Calculated properties

When a vacuum-separated Hf₀.₅Zr₀.₅O₂ (101) slab containing 8 cation planes and constructed from the non-centrosymmetric orthorhombic structure (space group Pca2_1) (P ∥ c, alt. Hf/Zr planes, F⁻ ads. on (+) face, H⁺ ads. on (−) face, 1 each per 37 Å²) is calculated with r2SCAN+rVV10 (remark: not checked against measurements), the mean cation–O bond length for 2-coordinate O on the negatively polarized surface is 1.98 angstrom, the average Bader charge of O bonded to 2 cations at the negative polar face is -1.24 e, the mean cation–O bond length for 3-coordinate O on the negatively polarized surface is 2.15 angstrom, the average Bader charge of O bonded to 3 cations at the negative polar face is -1.32 e, the average bond length of OH coordinated to 2 cations on the negatively polarized surface is 2.23 angstrom and the average Bader charge of OH coordinated to 2 cations on the negatively polarized surface is -0.71 e.
When a free-standing (100) film of 2 cation layers cut from polar orthorhombic (Pca21) HfO2 (polar axis c, with 2 H2O taken up on each face per 25 Å² cell) is calculated with r2SCAN+rVV10 (remark: not checked against measurements), the average bond length of 2-fold coordinated surface O is 2.01 angstrom, the mean net Bader charge of surface O coordinated to 2 metal atoms is -1.26 e, the average bond length of 3-fold coordinated surface O is 2.13 angstrom, the mean net Bader charge of surface O coordinated to 3 metal atoms is -1.34 e, the average bond length of 4-fold coordinated surface O is 2.17 angstrom and the mean net Bader charge of surface O coordinated to 4 metal atoms is -1.32 e.
We ran r2SCAN+rVV10 on a freestanding TiO₂ thin film with (001) surfaces and 7 cation layers derived from the orthorhombic α-PbO₂-type structure (Pbcn) (bare slab, Miller indices for a 4.5 × 5.5 × 4.9 Å cell) (remark: not checked against measurements) and found that its average bond length of 2-fold coordinated surface O is 1.84 angstrom, its mean net Bader charge of surface O coordinated to 2 metal atoms is -1.09 e, its average bond length of 3-fold coordinated surface O is 2.02 angstrom and its mean net Bader charge of surface O coordinated to 3 metal atoms is -1.22 e.
We ran r2SCAN+rVV10 on a free-standing (-101) film of 8 cation layers cut from monoclinic (P21/c) ZrO2 (at +1.5% biaxial strain, bare) (remark: not checked against measurements) and found that its average bond length of 2-fold coordinated surface O is 2.01 angstrom, its mean net Bader charge of surface O coordinated to 2 metal atoms is -1.30 e, its average bond length of 3-fold coordinated surface O is 2.12 angstrom and its mean net Bader charge of surface O coordinated to 3 metal atoms is -1.31 e.